## EtSH adsorbed on bare β-Si3N4(0001), coverage 0.67 per nm², intact
HSE06-D3//r2SCAN+rVV10 results
remark: not checked against measurements; the surface is metastable, as it has a lower form; at best metastable, as a reacted form is lower in r2SCAN+rVV10
adsorption energy (negative if bound): -2.07 eV

## NiCp(NO) adsorbed on Ni(111)
rev-vdW-DF2 results
remark: this method missed its lab check
adsorption energy E_ads (negative = bound): -2.17 eV
formation energy relative to Ni(s), CH4(g), NH3(g), H2O(g) and H2(g): 7.02 eV

## SiF4 on chlorinated monoclinic HfO2(-111) with 2.3 terminal and 6.9 bridging Cl per nm², molecular adsorption, coverage 0.76 nm⁻²
HSE06-D3//r2SCAN+rVV10 results
remark: not checked against measurements
adsorption energy (negative if bound): -0.31 eV

## NH2 on unpassivated amorphous InGaZnO4, molecular adsorption, coverage 0.86 nm⁻²
r2SCAN+rVV10 results
remark: not checked against measurements; the gap nearly closes, so it's sensitive to the cell and method; one small patch, and a learned potential made the glass
adsorption energy (negative if bound): -1.47 eV

## cyclo-C(CH2CH3)CH2CH2CHCHCH adsorbed on Mo(110)
optB88-vdW//rev-vdW-DF2 results
remark: the same calculation in rev-vdW-DF2 missed its lab check
adsorption energy E_ads (negative = bound): -2.51 eV
formation energy with CH4(g) and H2(g) as reference states: 5.07 eV

## SiCl3I on Si-terminated C54-TiSi2(111)
optB88-vdW//rev-vdW-DF2 results
remark: the same calculation in rev-vdW-DF2 missed its lab check
adsorption energy E_ads (negative = bound): -0.58 eV
formation energy with HCl(g), SiH4(g), HI(g) and H2(g) as reference species: -3.67 eV

## Pt(MeCp)(CH3)3 adsorbed on Si-terminated PtSi(011) (axes b < a < c)
optB88-vdW//rev-vdW-DF2 results
remark: the same calculation in rev-vdW-DF2 missed its lab check
adsorption energy E_ads (negative = bound): -1.12 eV
energy of formation from Pt(s), CH4(g) and H2(g): 8.63 eV

## GaMe2Cl adsorbed on hydroxylated α-Al2O3(0001), with 15.3 bridging OH per nm², molecular adsorption, coverage 0.73 nm⁻²
HSE06-D3//r2SCAN+rVV10 results
remark: not checked against measurements; counts from the monomer, though the vapour can be largely dimers
adsorption energy (negative if bound): -1.60 eV

## GeH4 on clean Al(111), molecular adsorption, coverage 0.91 nm⁻²
rev-vdW-DF2 results
remark: the same calculation in r2SCAN+rVV10 missed its lab check
adsorption energy (negative if bound): -0.21 eV

## 3-hexyne adsorbed on amorphous SiO2 with 4.1 F per nm², molecular adsorption, coverage 0.69 nm⁻²
HSE06-D3//r2SCAN+rVV10 results
remark: not checked against measurements; one small patch, and a learned potential made the glass; the surface is metastable, as it has a lower form
adsorption energy (negative if bound): -0.67 eV

## NO adsorbed on Si-terminated TaSi2(10-12)
rev-vdW-DF2 results
remark: this method missed its lab check; the surface itself rearranges
adsorption energy E_ads (negative = bound): -2.94 eV
formation energy w.r.t. NH3(g) + H2O(g) + H2(g): 1.28 eV

## H2O on the fully Si–H terminated Si(110) surface, molecular adsorption, coverage 0.80 nm⁻²
rev-vdW-DF2//r2SCAN+rVV10 results
remark: not checked against measurements
adsorption energy (negative if bound): -0.12 eV

## Zr(NEtMe)4 adsorbed on a free monolayer of MoS2, molecular adsorption, coverage 0.72 nm⁻²
r2SCAN+rVV10 results
remark: not checked against measurements
adsorption energy (negative if bound): -0.90 eV

## RuCp2 adsorbed on Ru(10-15)
RPBE//rev-vdW-DF2 results
remark: the same calculation in rev-vdW-DF2 missed its lab check; some starts fell apart, so it may be short-lived
adsorption energy E_ads (negative = bound): -0.62 eV
energy of formation from Ru(s), CH4(g) and H2(g): 12.38 eV

## F atom adsorbed on Rh(111) at an O precoverage of 11.9 nm⁻², periodic surface cell of 1.01 square nanometres
optB88-vdW//rev-vdW-DF2 results
remark: the same calculation in rev-vdW-DF2 missed its lab check on clean surfaces
adsorption energy E_ads (negative = bound): -3.23 eV
change in adsorption energy relative to the clean surface (positive = weaker binding): 0.51 eV

## CF2 adsorbed on hydroxylated anatase TiO2(001), with 4.7 terminal OH per nm², coverage 0.78 per nm², intact
r2SCAN+rVV10 results
remark: not checked against measurements; the gap nearly closes, so it's sensitive to the cell and method; the real surface's reconstruction is left out; a bond of the surface opens
adsorption energy (negative if bound): -1.55 eV